{"formula": "CH3C(C)O* + O* → CH2C(C)O* + OH* step on the (10-15) surface of Ru", "xc": "rev-vdW-DF2", "remark": "this method missed its lab check", "activation energy relative to the separately adsorbed reactants [eV]": 1.31}
{"formula": "CH2C* + O* → CHC* + OH* step on the (111) surface of Rh", "xc": "r²SCAN+rVV10//rev-vdW-DF2", "remark": "the same calculation in rev-vdW-DF2 missed its lab check; the slab's lower magnetic state isn't used", "activation energy relative to the separately adsorbed reactants [eV]": 1.64}
{"formula": "CCHO* + O* → CCO* + OH* step on the (111) surface of Mo", "xc": "r²SCAN+rVV10//rev-vdW-DF2", "remark": "the same calculation in rev-vdW-DF2 missed its lab check", "activation energy relative to the separately adsorbed reactants [eV]": 1.27}
{"formula": "CH2CH* + O* → CH2C* + OH* step on the (111) surface of Ir", "xc": "RPBE//rev-vdW-DF2", "activation energy relative to the separately adsorbed reactants [eV]": 1.27}
{"formula": "reaction Mo(N(CH3)2)2(NH2)* + H* → Mo(N(CH3)2)(NH2)* + HN(CH3)2* on Mo/N-terminated β-Mo2N(001)", "xc": "rev-vdW-DF2", "remark": "this method missed its lab check; the saddle is only one stage's, and another may be higher; DFT didn't follow the whole path", "activation energy relative to the separately adsorbed reactants [eV]": 1.58}
{"formula": "Langmuir–Hinshelwood step NbCl* + H* → Nb* + HCl* on Si-terminated NbSi2(10-12)", "xc": "rev-vdW-DF2", "remark": "this method missed its lab check", "activation energy relative to the separately adsorbed reactants [eV]": 2.80}
{"formula": "the reaction Al(CH3CH(CH2)CH3)2* + TiF4* → Al(CH3CH(CH2)CH3)2F* + TiF3* on Al-terminated Al3Ti(110)", "xc": "RPBE//rev-vdW-DF2", "remark": "the barrier may be too low, as DFT didn't follow the whole path", "activation energy relative to the separately adsorbed reactants [eV]": 1.26}
{"formula": "reaction Cu(P(CH3)3)(Cp)* + H* → Cu(P(CH3)3)* + CpH* on Al-terminated θ-CuAl2(001)", "xc": "optB88-vdW//rev-vdW-DF2", "remark": "the same calculation in rev-vdW-DF2 missed its lab check; only an estimate, as no saddle converged", "activation energy relative to the separately adsorbed reactants [eV]": 0.26}